First-principles data

According to r2SCAN meta-GGA, a Zn atom (bonded to 4 O; 2.79 Å from the defect) at interstitial H (charge -1; as a hydroxyl; nearest metals Zn at 2.6 Å, In at 2.7 Å, Ga at 2.7 Å, Zn at 2.8 Å and Ga at 2.9 Å) in low-density non-crystalline InGaZnO4 (mass density 4.75 g/cm³) (remark: such values missed their lab check; a learned potential made the glass; metals trap two of the electrons, and in HSE06 such forms are almost never as stable as charge +1; includes a lasting rearrangement of the glass) has a C_Q(⁶⁷Zn) of -10.8 MHz and an asymmetry parameter η of the electric field gradient tensor of 0.60.